Computed values

| crystal | case | method | remark | lower limit of log10 of the uptake rate on Ru(0001) over that on bare Al2O3 (150 °C) | lower limit of log10 of the uptake rate on Ru(0001) over that on bare Al2O3 (250 °C) | lower limit of log10 of the uptake rate on Ru(0001) over that on bare Al2O3 (350 °C) | upper limit of log10 of the uptake rate on Ru(0001) over that on bare Al2O3 (150 °C) | upper limit of log10 of the uptake rate on Ru(0001) over that on bare Al2O3 (250 °C) | upper limit of log10 of the uptake rate on Ru(0001) over that on bare Al2O3 (350 °C) |
|---|---|---|---|---|---|---|---|---|---|
| bare Ru(0001) versus bare amorphous Al2O3 | initial uptake of bis(ethylcyclopentadienyl)ruthenium after the inhibitor (dimethylamino)trimethylsilane (100 Pa; a layer with a one-molecule gap in each cell wherever it stays, which leaves bare Al2O3 with none), precursor at 10 Pa | transition-state theory on rev-vdW-DF2//r²SCAN+rVV10 (no better than guessing on published processes) | this method missed its lab check on sticking probabilities; first steps on ideal surfaces, not a film's selectivity; one patch of a glass that a learned potential made; the limits are for a further step that takes 1 s or no time; this approach missed its lab check on selectivity; uptake on Ru(0001) may be too high; uptake on bare Al2O3 may be too high | 0.0 | 12.1 | 10.9 | 21.8 | 21.0 | 20.5 |